[DFT (PBEsol)] rubidium cadmium indium bromide (RbCdInBr6) (P312): Voigt–Reuss–Hill shear modulus = 5.16 GPa, polycrystalline Young's modulus (Hill) = 13.74 GPa, elastic stiffness coefficient c11 = 28.55 GPa, elastic stiffness coefficient c12 = 14.72 GPa, elastic stiffness coefficient c13 = 9.77 GPa
[HSE06 hybrid DFT] NbMo intermetallic (Imma) (remark: without LO-TO splitting): highest-frequency Γ mode without LO–TO splitting = 259 1/cm